cubic InNi2Cr (Pm-3m, no. 221) | MACE-MPA-0 (machine-learned potential) | G_VRH 44.97 GPa | Young's modulus E in the Hill approximation 121.1 GPa | elastic constant C11 161.2 GPa | elastic constant C12 116.2 GPa | elastic constant C44 71.27 GPa | Poisson's ratio ν_H in the Hill approximation 0.346